Computed values

Formula & Case & Functional & Remark & Result \\
\hline
SiO$_{2}$/Si$_{0.75}$Ge$_{0.25}$(001) interface with the Si$_{0.75}$Ge$_{0.25}$ strained to Si & Si dangling bond (backed by two Si and one Ge, a model of the Pb1 centre) with added S near the interface, distance from interface 1 into the Si$_{0.75}$Ge$_{0.25}$: 1.0 Å & HISS & one site in one model; the site was built around H, so may be tight; a lower structure may be missing; the passivant also bonds to other atoms; its rebonding leaves an atom further out short of a bond; its depth differs with its charge; not checked against measurements & energy gain on capture of a free S atom (positive if bound) without change of the charge state +1 4.29 eV; energy gain on capture of a free S atom (positive if bound) without change of the charge state 0 4.14 eV; sulfur binding energy referenced to the free atom (Fermi energy at the Si$_{0.75}$Ge$_{0.25}$ valence-band maximum, positive if favourable) 4.24 eV; S removal energy referenced to the free atom at E$_{F}$ = (E$_{c}$ + E$_{v}$)/2 of Si$_{0.75}$Ge$_{0.25}$ (positive if bound) 4.14 eV \\
sulfur–oxygen-vacancy complex in the vicinity of the Si(001)–HfO$_{2}$ interface & d = 0.3 Å from interface 1 (upper Si(001)/a-HfO$_{2}$ interface) into amorphous HfO$_{2}$ & HSE & one site in one model; the defect moves or rebonds away from this site; a nearby site is lower; not checked against measurements & energy gain on capture of a free S atom (positive if bound) without change of the charge state 0 4.50 eV; binding energy E$_{b}$ with respect to a free S atom (E$_{F}$ at the Si CBM, E$_{b}$ > 0 if bound) 4.50 eV \\